Relaxed structures from a DFT study of Si on Hf's site next to Sr on Hf's site in HfZrO4 (Pc); polar orthorhombic phase, Hf and Zr in alternate (001) planes

They can include metastable forms, forms that only their symmetry keeps from distorting, and reference structures, such as a clean host or a free molecule. Many lattices were held, and may come from another functional. Learned potentials proposed many of the starting structures, and made any amorphous part.

A supercell with the defect (22 Hf, 96 O, 1 Si, 1 Sr and 24 Zr atoms, charge -1, net moment 1 μB), relaxed in HSE06:
144
Lattice="-5.2731 -10.1022 5.0861 -5.25 5.0511 -10.1482 5.2808 -5.0511 -10.1641" pbc="T T T"
Zr -0.144 -1.168 -17.762
O -1.445 -4.893 -16.487
O -1.358 0.213 -16.483
O -0.722 -2.214 -15.985
Hf 0.193 -3.867 -15.288
Hf -2.43 -6.236 -15.222
Hf -2.475 -1.138 -15.246
O -3.784 -5.237 -13.958
O -1.092 -4.936 -13.986
O -1.167 0.143 -13.981
O -3.792 -0.238 -13.913
O 0.768 -2.985 -13.462
O -4.538 -7.924 -13.413
O -1.909 -7.257 -13.427
O -4.545 -2.9 -13.394
O -1.87 -2.231 -13.442
Zr 2.568 -3.905 -12.758
Zr -2.775 -8.937 -12.669
Zr -0.14 -6.296 -12.68
Zr -5.4 -6.241 -12.679
Zr -2.754 -3.874 -12.687
Zr -0.125 -1.231 -12.718
Zr -2.794 1.169 -12.69
O 1.247 -5.232 -11.535
O -4.027 -10.28 -11.406
O -1.384 -9.916 -11.405
O -4.017 -5.237 -11.407
O -1.382 -4.886 -11.429
O 3.846 -4.869 -11.367
O -4.03 -0.204 -11.412
O -1.379 0.157 -11.445
O -3.322 -7.921 -10.864
O -5.907 -7.217 -10.857
O -0.703 -7.248 -10.879
O -3.324 -2.879 -10.862
O 1.925 -2.866 -10.893
O -5.96 -2.194 -10.852
O -0.705 -2.206 -10.897
O -3.287 2.137 -10.763
Hf -2.438 -6.237 -10.152
Hf 0.206 -3.881 -10.193
Hf -2.45 -1.175 -10.179
Hf -5.078 1.174 -10.173
Hf -2.426 -11.281 -10.149
Hf -5.078 -8.929 -10.141
Hf 0.202 -8.925 -10.139
Hf 2.813 -6.239 -10.14
Hf -5.07 -3.875 -10.149
O 1.412 -5.192 -8.975
O -3.821 -10.305 -8.891
O -1.184 -9.909 -8.888
O -3.817 -5.25 -8.89
O -6.418 -4.856 -8.858
O 4.074 -4.878 -8.882
O -1.205 -4.847 -8.917
O -3.843 -0.201 -8.935
O -6.456 0.2 -8.873
O -1.222 0.18 -8.945
O 0.704 -7.905 -8.351
O -7.149 -7.248 -8.356
O -1.921 -7.245 -8.377
O -4.577 2.205 -8.379
O -1.926 -12.252 -8.327
O -4.55 -7.936 -8.337
O 3.321 -7.216 -8.346
O -4.543 -2.874 -8.324
O 0.655 -2.845 -8.304
O -7.183 -2.18 -8.344
O -1.921 -2.171 -8.343
Zr -2.794 -3.885 -7.663
Zr -0.187 -1.086 -7.673
Zr -0.144 -11.275 -7.611
Zr -2.775 -8.926 -7.625
Zr 2.473 -8.901 -7.592
Zr -5.418 -6.247 -7.593
Zr -0.152 -6.207 -7.592
Zr -8.025 -3.858 -7.576
Zr 2.46 -3.858 -7.601
Zr -5.419 -1.165 -7.62
Zr -2.88 1.186 -7.636
O -4.165 -0.029 -6.481
O 1.335 -5.345 -6.439
O -1.553 -4.965 -6.422
O -1.233 0.495 -6.433
O -4.038 -10.3 -6.349
O 1.203 -10.288 -6.328
O -1.415 -9.916 -6.33
O -9.307 -5.222 -6.288
O -4.096 -5.14 -6.331
O -6.703 -4.894 -6.304
O 2.033 -2.758 -5.91
O -0.711 -12.305 -5.811
O -3.375 -7.902 -5.826
O 1.918 -7.939 -5.759
O -5.979 -7.243 -5.773
O -0.718 -7.249 -5.787
O -8.609 -2.861 -5.762
O -5.976 -2.216 -5.803
O -3.356 2.233 -5.815
O -1.241 -1.451 -5.716
O -3.332 -2.792 -5.579
Hf -2.44 -11.304 -5.084
Hf -5.081 -8.938 -5.107
Hf 0.179 -8.921 -5.059
Hf -2.471 -6.247 -5.061
Sr 0.012 -3.66 -5.086
Hf 0.173 -13.965 -5.043
Hf -7.727 -6.251 -5.029
Hf -5.14 -3.891 -5.035
Si -2.597 -1.58 -4.723
O -3.602 -0.412 -4.046
O -3.855 -10.301 -3.829
O -1.193 -9.951 -3.812
O -3.907 -5.307 -3.803
O -9.106 -5.232 -3.787
O -6.487 -4.88 -3.786
O -1.363 -4.985 -3.719
O -1.104 0.297 -3.682
O -1.909 -2.257 -3.367
O -1.903 -12.3 -3.313
O -4.582 -7.964 -3.269
O -1.924 -7.325 -3.293
O -7.208 -7.212 -3.212
O -4.567 -2.939 -3.213
O 0.767 -2.798 -2.987
Zr -0.157 -6.24 -2.559
Zr -2.797 -8.948 -2.527
Zr -5.438 -6.281 -2.512
Zr -2.821 -3.992 -2.513
Zr -0.133 -1.125 -2.47
O -1.392 -9.909 -1.253
O -4.04 -10.315 -1.242
O -4.032 -5.254 -1.244
O -1.407 -4.878 -1.223
O -3.337 -7.914 -0.719
O -3.359 -2.861 -0.723
O -0.744 -2.185 -0.701
O -5.945 -7.206 -0.643
Hf -2.417 -11.275 0.007
Hf -2.446 -6.242 0.031
Hf -5.049 -8.933 0.061
O -3.79 -10.268 1.289
O -3.831 -5.212 1.274
O -4.516 -7.879 1.839
